[HSE06+rVV10 on r2SCAN+rVV10 geometries] single Rh atom on suspended 1H-MoS₂ monolayer with a nearest opposite-face pair of S vacancies at 4% biaxial tension (remark: the same calculation in r2SCAN+rVV10 missed its lab check): −ΔE_ads at the most stable site, relative to the free atom = 5.27 eV, ΔE at the most stable site, relative to an adatom on the defect-free sheet = -2.42 eV
[transition-state theory on ωB97M(2)//PBE0-D3(BJ)] gas-phase reaction GeH3(NEt2) → GeH4 + EtN=CHMe (remark: not checked against measurements): log10 k∞ (s⁻¹) at 200 °C = -21.7, log10 k∞ (s⁻¹) at 300 °C = -15.5, log10 k∞ (s⁻¹) at 400 °C = -11.2
[optB88-vdW//rev-vdW-DF2] formation of ring-opened CHCHCHCHCHCHCHCH* from cyclo[CHCHCHCHCHCHCHCH]* on copper (111) (remark: not checked against measurements): reaction energy with each species adsorbed separately = 1.22 eV
[optB88-vdW//r2SCAN+rVV10] bare Mo(110) surface, reaction PhCOOH → C7H5O2* + H* (by C-H scission; PhCOOH = benzoic acid), A = 1.12 nm² per cell (remark: not checked against measurements): reaction energy before product desorption, relative to the separated reactants = -3.42 eV
[r2SCAN with half a core hole] InGaZnO₄ in the amorphous state, O atom (neighbours Ga at 1.87 Å (which has 4 O), Ga at 1.92 Å (5 O), In at 2.09 Å (5 O); 2.91 Å from the defect) at an O vacancy (charge 0; the missing O was bonded to 2 In and 1 Ga; nearest metals In at 1.4 Å, Ga at 1.7 Å, In at 2.2 Å, Ga at 3.7 Å and Ga at 3.7 Å), 1 eV smearing, energy calibration from the experimental ZnO peak position (remark: such values missed their lab check; a learned potential made the glass): O K-edge XANES onset energy at σ = 0.25 Mb = 531.27 eV, E_centroid (O K-edge XAS, 528–548 eV) = 538.78 eV, energy of the 1st of 4 peaks in the oxygen K-edge X-ray absorption spectrum = 531.8 eV, position of the 2nd of 4 oxygen K-edge absorption peaks = 535.6 eV, O K-edge absorption peak energy (3rd of 4 peaks) = 537.8 eV, X-ray absorption peak energy E_p (O K edge, 4th of 4 peaks) = 541.5 eV
[LC-ωPBE] near-interface C dangling bond with three Si neighbours in SiO₂ on the polar 4H-SiC surfaces, 0.8 Å into the 4H-SiC from interface 2, the C face, (000-1), of 4H-SiC against SiO2, total charge 0, reaction: C• + H2 → C-H + H (remark: one path at one site in one model; the same calculation in HSE06 missed its lab check): forward activation energy = 0.11 eV
[r2SCAN] amorphous indium gallium zinc oxide with an atomic ratio of In:Ga:Zn = 2:2:1, O atom (bonded to 1 In and 2 Ga; 3.97 Å from the defect) at interstitial H (charge -1; as H on metal; nearest metals Zn at 1.7 Å, Ga at 1.7 Å, Ga at 3.1 Å, Ga at 3.4 Å and Zn at 3.5 Å) (remark: not checked against measurements; a learned potential made the glass; usually not the lowest form at this charge; without the cell's charged background, about 0.2 eV higher per unit of positive charge; with the core hole its sign may differ): O 1s binding energy shift in the initial-state approximation, relative to the O mean in the pristine film = 0.31 eV, initial-state O 1s core-level binding energy shift relative to the same atom in the defect-free structure = 0.08 eV
[binary-encounter-Bethe (BEB) theory on Hartree-Fock orbitals with an ωB97M-V threshold] gaseous N(OH), name: hydroxonitrogen (remark: not checked against measurements): total electron-impact ionization cross section at 12 eV = 0.0576 Å², total electron-impact ionization cross section at 15 eV = 0.202 Å², total electron-impact ionization cross section at 20 eV = 0.683 Å², total electron-impact ionization cross section at 30 eV = 1.69 Å², total electron-impact ionization cross section at 50 eV = 2.77 Å², total electron-impact ionization cross section at 70 eV = 3.17 Å²
[one-shot HSE06 on r2SCAN+rVV10 orbitals and geometries] Pca2_1 ZrO₂ (011) slab in vacuum (8 cation layers), polar c direction, ε_∥ = -1.5% (biaxial), each 37 Å² cell carrying 1 extra OH⁻ on its positive surface and 1 extra H⁺ on its negative surface (remark: not checked against measurements): surface energy σ (mean of both faces, relative to the equally strained crystal and free H2O at 0 K) = 1.03 J m⁻², energy relative to the bulk monoclinic (P21/c) phase without strain and free H2O at 0 K = 371.1 meV per cation, bulk energy change from the unstrained monoclinic (P21/c) phase to the parent crystal at the slab's strain = 76.9 meV per cation
[r2SCAN+rVV10] NO adsorbed on Si-CH₃-terminated a-SiO₂ (4.1 Si-CH₃ nm⁻²), undissociated, 0.69 molecules/nm² (remark: one small patch, and a learned potential made the glass; at best metastable, as a reacted form is lower in r2SCAN+rVV10): sum of the net atomic Bader charges over the adsorbate = -0.02 e, adsorption-induced vacuum level shift = 0.02 eV, absolute Hirshfeld spin moment of the adsorbate = 0.98 μ_B
[r2SCAN] AlN, Be_Al–Va_Al, N↑ − N↓ equivalent to 0 μB at q = -2 and 1 μB at q = -3 (remark: the spin is unsure; may be a broken-symmetry spin state; the pair isn't bound at some charges; such barriers missed their lab check, and real ones can be far lower): ΔE_b for electron capture, q = -2 (classical, from potential energy curves along the configuration coordinate) = 2.24 eV, activation barrier for capture of an electron at charge -2, Marcus model = 1.68 eV
[r2SCAN] fcc rhodium (111) junction with a 7-atomic-plane Ta-terminated rock-salt TaN(111) liner, written from the bottom layer up, lattice-matched with 4:3:4 surface cells, strains up to 0.1%, close-packed rows misoriented by 30° at the lower interface and 30° at the upper, upper lead in the same crystal orientation as the lower (remark: an idealized interface): net sheet charge density of the lower Rh (Bader partitioning) = -6.9 e/nm², electrons lost per unit area by the TaN (Bader analysis, negative if gained) = 13.7 e/nm², net Bader charge per unit area of the upper Rh = -6.9 e/nm²